Computed values

Compound	Space group	System	Functional	Remark	Result
the gas-phase reaction Si(CH3)3(NHSi(CH3)3) + SiH(OSiH3)3 → SiH(CH3)3 + Si(CH3)3(NHSi(OSiH3)3)	-	second reactant: a molecular model of a hydride; surface modeled: silica	ωB97M-V//ωB97X-D3(BJ)	-	Eckart-barrier tunneling enhancement factor at the highest saddle point at 100 °C 1; Eckart-barrier tunneling enhancement factor at the highest saddle point at 200 °C 1; Eckart-barrier tunneling enhancement factor at the highest saddle point at 300 °C 1; Eckart-barrier tunneling enhancement factor at the highest saddle point at 400 °C 1
IrSi (iridium monosilicide)	Pnma	freestanding nanowire (growth direction [010], diameter 0.58 nm), Ir3Si3 per period, 6 atoms in total	r²SCAN	not checked against measurements; magnetic here, unlike the bulk, perhaps spuriously	E − E_bulk per atom at 0 K 1.395 eV per atom; excess energy per unit nominal surface area at 0 K 2.27 J/m²
gas-phase dissociative electron attachment e⁻ + CuCp(OH2) → Cu(OH2) + Cp⁻	-	-	B2GP-PLYP-D3(BJ)//ωB97X-D3(BJ)	not checked against measurements	0 K thermochemical threshold energy 1.24 eV
process MoOClBr(g) + e⁻ → MoOCl(g) + Br⁺(g) + 2e⁻	-	-	ωB97M-V//ωB97X-D3(BJ)	not checked against measurements	0 K thermochemical threshold energy 15.42 eV
CH⁻ + C dissociation channel of electron attachment to an isolated C2H molecule	-	parent molecule: ethynyl radical	CCSD(T)//ωB97X-D3(BJ)	not checked against measurements	0 K thermochemical threshold energy 6.31 eV
amorphous phase of Ta2O5	-	one H2O molecule, at one supercell's bottleneck, with a closest H–O contact of 1.45 Å and its centre 1.58 Å from the nearest atom of the empty host	rev-vdW-DF2 on r2SCAN+rVV10 geometries	not checked against measurements; a learned potential made the glass; bonds of the glass change; for the intact gas, which may also react with the glass; the gas reacts beyond the saddle; one of the path's saddles is unconfirmed, so the barrier may be too low; a lower path may be missing	permeation energy barrier ΔE_perm (top of the easiest pathway through the glass, with the free gas as zero) 1.63 eV; migration barrier from the lowest-energy site to the highest saddle point on the most favorable path through the glass 2.27 eV
aqueous oxidation of the Si-Si bond of Si(OH)-Si across the dimer of a nine-atom cage cut from Si(100) and capped with H (a cluster model of silicon) by H2O2	-	1 M etchant, +3 explicit H2O, multi-step oxidation	LC-ωPBE-D3(BJ)/SMD//B3LYP-D4	this method missed its lab check	Gibbs free energy of the reactant complex relative to the separated reactants at 25 °C 23.1 kJ/mol; Gibbs energy of the addition intermediate at 25 °C measured from the isolated reactants 82.2 kJ/mol; G_rel of TS2 (Si–O formation, Si–Si and O–O scission, 2 × H transfer, 25 °C, zero at isolated reactants) 109.7 kJ/mol; ΔG(separated reactants → product complex) at 25 °C -480.7 kJ/mol
H/Si(111) at a coverage of one H on every top-layer Si atom	-	etch step (*Si)3SiH + I(g) → (*Si)3Si• + HI(g) (I• taking H), simulation cell of 1.15 nm²	r2SCAN+rVV10	not checked against measurements; without the halogen atom's spin-orbit coupling	adsorption energy ΔE_ads of the unreacted species (more negative = more strongly bound) -0.49 eV; energy of the separated products relative to the separated reactants 0.08 eV
Mo(PhEt)2 adsorbed on Mo(110) precovered with 1.1 PhEt per nm²	-	1.75 nm² cell, PhEt: ethylbenzene	optB88-vdW//rev-vdW-DF2	the same calculation in rev-vdW-DF2 missed its lab check on clean surfaces	adsorption energy E_ads (negative = bound) -1.81 eV; adsorption energy relative to that on the clean surface (positive = destabilized) 0.30 eV
splitting of RhCl(PF3)* into RhCl* + PF3* on the mixed aluminum/rhodium-terminated RhAl(110) surface	-	-	r2SCAN+rVV10//rev-vdW-DF2	this method puts whole depositions too far uphill	reaction energy with each species adsorbed separately 0.24 eV
gas-phase reaction Si(iBu)F3 → SiHF3 + Me2C=CH2	-	-	transition-state theory on ωB97M(2)//PBE0-D3(BJ)	not checked against measurements	log10 k∞ (s⁻¹) at 200 °C -21.6; log10 k∞ (s⁻¹) at 300 °C -15.5; log10 k∞ (s⁻¹) at 400 °C -11.3
polar orthorhombic HfO2 (space group Pca2₁)	-	pinned to the (001) surface mesh of the polar phase at -2% biaxial strain, own lowest-energy film orientation	r²SCAN	not checked against measurements	computed bandgap 4.95 eV
gas-phase reaction InF3(C2H4) → InF3 + C2H4	-	-	a collision-limit estimate on ωB97M-V//PBE0-D3(BJ)	not checked against measurements	upper-bound log10 k(p→∞) at 200 °C, with k in s⁻¹ 7.8; upper-bound log10 k(p→∞) at 300 °C, with k in s⁻¹ 9.2; upper-bound log10 k(p→∞) at 400 °C, with k in s⁻¹ 10.2
ordered Hf0.5Zr0.5O2	Pc	substitutional F impurity at the O site neighboring H at an interstitial site, polar orthorhombic phase, Hf and Zr in alternate (001) planes, charge -1, spin 1/2, on the O site with 1 Hf and 2 Zr at a mean 2.11 Å, about C1 symmetry, nucleus: F with 2 Hf at 2.08 to 2.68 Å, 1 H at 2.10 Å, 2 Zr at 2.15 to 2.50 Å and 1 O at 2.38 Å, part of the defect, 2.15 Å from the atom with the most spin	DD-PBE0 on HSE06 geometries	this charge is never the stable one	isotropic part of the fluorine-19 hyperfine coupling 30.8 MHz; ¹⁹F axial hyperfine parameter (A∥ − a_iso)/2 22.2 MHz; ∫(ρ↑ − ρ↓) dV over the atom's Voronoi cell 0.042 electrons
Cl⁻ formation from gas-phase AsCl by electron attachment with loss of atomic As	-	-	PBE0-D3(BJ)//ωB97X-D3(BJ)	not checked against measurements	0 K thermochemical threshold energy -0.29 eV
reaction NH3 + SiF(OH)3 → HF + Si(OH)3(NH2) in aqueous solution	-	1 molar in pure water, molecules treated as undissociated, explicit solvent omitted	PBE0-D3(BJ)/SMD//B3LYP-D4	checked against only a few measurements; the continuum hydrates HF too weakly	Gibbs free energy change for the reaction at 25 °C 75.1 kJ/mol
aqueous conversion of [Fe(C6H5O7)(OH)(H2O)2]⁻ (octahedral, sextet, ligand bound by 1 alcohol O and 2 carboxyl O, protonated at carboxyl O) to [Fe(C6H5O7)(OH)(H2O)]⁻ (trigonal bipyramidal, sextet, ligand bound by 1 alcohol O and 2 carboxyl O, protonated at carboxyl O)	-	balanced by liquid water; ligand, in any protonation state: citrate	LC-ωPBE-D3(BJ)/SMD//B3LYP-D4 with no outer waters	not checked against measurements	ΔG° at 25 °C 1.3 kJ/mol
Σ31 (651)[-111] symmetric tilt grain boundary in CsCl-type RuAl	-	-	RPBE	not checked against measurements	W_sep 3.02 J/m²
fluorinated β-phase Ga2O3(010) with 11.6 F per square nanometre	-	reaction Ga(CO)2* + 3 F* → Ga vacancy + GaF3(CO)2(g) at a top Ga atom (originally bonded to 3 F and 2 O), surface area of 1.37 nm² per cell	rev-vdW-DF2//r2SCAN+rVV10	not checked against measurements; a state may be metastable; the surface is metastable, as it has a lower form	energy change on desorption of the etch product 3.57 eV
conversion of H2O* + O* to 2 OH* on the Si-terminated TaSi2(10-12) slab	-	-	RPBE//rev-vdW-DF2	not checked against measurements; the surface itself rearranges	reaction energy with each species adsorbed separately -0.28 eV
amorphous Si3N4 with 4.3×10¹⁴ cm⁻² NH2 and 4.3×10¹⁴ cm⁻² NH	-	reaction N-H* + MoO2(acac)2 → N-MoO(OH)(acac)2* (MoO2(acac)2 = bis(acetylacetonato)dioxomolybdenum), 2.33 nm² surface unit cell, gas-phase pressure of 10 Pa	transition-state theory on r2SCAN+rVV10	this method missed its lab check on sticking probabilities; its edge-sharing tetrahedra may be unusually reactive; one patch of a glass that a learned potential made; the product can fall back, so it assumes a further step that takes 1 s; the slab has a lower form; with estimated vibrations	log10 of the net turnover frequency in s⁻¹ at 150 °C, neglecting competing reactions -7.6; log10 of the net turnover frequency in s⁻¹ at 250 °C, neglecting competing reactions -9.3; log10 of the net turnover frequency in s⁻¹ at 350 °C, neglecting competing reactions -10.4; log10 of the net turnover frequency in s⁻¹ at 450 °C, neglecting competing reactions -11.1
perovskite SrTiO3 with 1 V_Ti + 2 V_O per 8 f.u.	-	lowest-energy config. found, stress = 0, SG P1, pseudocubic a ≤ b ≤ c	GGA-PBEsol	the same calculation in PBEsol on the r2SCAN+rVV10 structure missed its lab check	optical dielectric constant ε_opt (E ∥ a) 5.38; clamped-ion permittivity along the b axis 5.37; ε^∞_cc 5.31
amorphous In-Ga-Zn oxide (In:Ga:Zn = 2:3:1)	-	Ga atom (bonded to 5 O; 3.43 Å from the defect) at an O vacancy (charge +2; the missing O was bonded to 1 In and 2 Ga; nearest metals Ga at 2.2 Å, In at 2.3 Å, Ga at 2.4 Å, Ga at 3.4 Å and Zn at 3.5 Å)	LAK on r2SCAN geometries	such values missed their lab check; a learned potential made the glass	⁷¹Ga quadrupolar coupling constant C_Q -18.7 MHz
clean (100) surface of MgO	-	C atom (in C5H7O2; bonded to 3 H and C; one of 2 alike) of reacted acetylacetone (enol) (split into C5H7O2 (on Mg) and H (on O)), adsorbate coverage of 0.71 per nm²	r2SCAN ΔSCF on r2SCAN+rVV10 geometries	not checked against measurements; other products may be lower	shift in carbon 1s binding energy from that of carbon bonded to 3 H and one C and lying 1.49 Å from its heavy neighbour in gaseous acetylacetone (Hacac) -1.68 eV; initial-state part of the C 1s shift (relative to C bonded to 3 H and C in gaseous Hacac, 1.49 Å from its heavy neighbour) -0.76 eV; final-state (screening) part of the C 1s shift (relative to C bonded to 3 H and C in gaseous Hacac, 1.49 Å from its heavy neighbour) -0.92 eV
a-InGaZnO (In:Ga:Zn = 3:1:1)	-	O atom (bonded to 3 In and 1 Zn; 3.44 Å from the defect) at interstitial H (charge -1; as H on metal; nearest metals In at 1.7 Å, In at 2.1 Å, In at 3.1 Å, In at 3.5 Å and Ga at 4.0 Å)	HSE06 on r2SCAN geometries	such values missed their lab check; a learned potential made the glass; usually not the lowest form at this charge; includes a lasting rearrangement of the glass	¹⁷O C_Q 2.04 MHz
reaction Ru(Me-amd)2(CO)2* → Ru(Me-amd)2(CO)* + CO* on Ru(0001) precovered with 12.6 Si per nm²	-	1.59 nm² cell, Me-amd: N,N'-dimethylacetamidinate	harmonic transition-state theory on optB88-vdW//rev-vdW-DF2	the same calculation in rev-vdW-DF2 missed its lab check on clean surfaces' barriers; the surface itself rearranges; an adsorbed state may be short-lived; the layer has a lower arrangement that the search missed; the layer rearranges into a lower form than its reference; the search may have missed a lower arrangement of the layer; DFT didn't follow the whole path; may be too fast, as any rise to the separated fragments isn't counted	log10 k_fwd (s⁻¹) at 200 °C 4.2; log10 k_fwd (s⁻¹) at 300 °C 5.2; log10 k_fwd (s⁻¹) at 400 °C 5.8
gas-phase dissociation RhCp(CO)(py) → RhCp(py) + CO	-	py: pyridine	PBE0-D3(BJ)//ωB97X-D3(BJ)	not checked against measurements	BDE at 0 K 1.50 eV
a-InGaZnO (In:Ga:Zn = 1:1:2)	-	In atom (bonded to 6 O at 2.14 to 2.36 Å), quenched, defect-free, sample ID 3	LAK on r2SCAN geometries	such values missed their lab check, which had only other elements; a learned potential made the glass	quadrupole coupling constant C_Q of ¹¹⁵In -187 MHz
the aqueous cleavage of the Sn-O bond of Sn(CH3)(OH)2-OSn(OH)2CH3 (a cluster model of a tin-oxo resist) by OH⁻	-	3 further explicit waters, etchant at 1 mol/L, hydrolysis	ωB97M-V/SMD//B3LYP-D4	this method missed its lab check; includes the metal's uptake of water; the metal may hold too few waters; forms with a further bridge, which can be much lower, were left out	Gibbs free energy of the reactant complex relative to the separated reactants at 25 °C -59.8 kJ/mol; ΔG(separated reactants → product complex) at 25 °C -33.1 kJ/mol
gas-phase dissociation SnMe3(dmae) → SnMe2(dmae) + CH3	-	dmae: 2-dimethylaminoethoxo	ωB97M-V//ωB97X-D3(BJ)	not checked against measurements	BDE at 0 K 2.82 eV
gaseous AlH(OEt)	-	name: ethoxohydridoaluminium	ωB97X-D3(BJ)	-	r(Al-H) (center to ligand) 1.601 angstrom; aluminum–oxygen distance 1.691 angstrom; H–Al–O angle 114 degrees
amorphous SiO2	-	reaction Si-O + H2 → Si-H + H-O of one molecule with one Si-O bond, at one 1.65 Å bond picked for a low transition state, with the attacked Si bonded to 4 O, and the leaving O to 2 Si at an angle of 157° to the bond, in the product	r2SCAN+rVV10	a learned potential made the glass	distance between the attacked Si and the leaving O 2.97 angstrom; interatomic distance from the attacked Si center to the attacking H of the reacting molecule 1.46 angstrom; d(H_attacking–H_transferred) 2.21 angstrom; distance between the leaving O and the transferred H 0.98 angstrom